Calculated properties

formula	space group	case	lab value	theory	remark	formation enthalpy [eV per atom]
GaInPSb	R3m, #160	-	-	DFT-PBE	doubtful: it includes the strain energy of another functional's geometry	-0.2
GaPt₂	P-62m, #189	-	-	PET-OMat-S (machine-learned potential)	-	-0.5
MnRu2NiAl4	Cmmm	-	-	SevenNet-l3i5 (machine-learned potential)	-	-0.6
WTiO₅	C2, #5	-	-	DFT-PBEsol	-	-2.6
AlCu₂Hf	P4mm, #99	-	-	DFT-PBE	-	-0.2
Co₄RuSi₁₀	I4/mmm, #139	-	-	DFT-PBE	-	-0.4
CdCl2-type NiCl2	R-3m	-	formation enthalpy = -305 kJ/mol, or -1.05 eV/atom (trigonal, 298 K)	DFT-r2SCAN	doubtful: it includes the strain energy of another functional's geometry	-1.1
AgMo₃	Pm-3m, #221	-	-	DFT-PBE	-	0.4
PdFe₅	P-3m1, #164	-	-	DFT-PBEsol	not the ground state	0.2
Al₃Cu₃Ni₂	C2/m, #12	-	-	vdW-DF-cx	-	-0.3
AgGaS2	P-4m2	-	AgGaS2 (I-42d): formation enthalpy = -302.8 kJ/mol (298 K, EMF)	DFT-r2SCAN	-	-0.6
WGePt	I4mm	-	-	DFT-PBE	-	0.3
SnTiSe₄	-	isolated sheet	-	DFT-PBEsol	-	-0.7
AlSrGeH	P3m1, #156	-	-	DFT-r2SCAN	-	-0.6
GaFe₂Mg₂Ca	P2₁/m, #11	-	-	DFT-PBE	-	0.1
titanium monoxide (TiO)	P6₃/mmc, #194	-	TiO (phase not stated): formation enthalpy = -518.8 kJ/mol, or -2.689 eV/atom (298 K)	DFT-PBEsol	-	-2.6